Crystal; Case; Theory; e²qQ/h for ¹¹B [MHz]; Atomic spin population (Voronoi partitioning) [electrons]
c-boron nitride; Co_B center, charge +1, spin 1/2, about Cs symmetry, nucleus: B with 4 N at 1.55 to 1.56 Å, 2.65 Å from the atom with the most spin, mean of 2 alike; r2SCAN on HSE06 geometries; 0.37; 0.007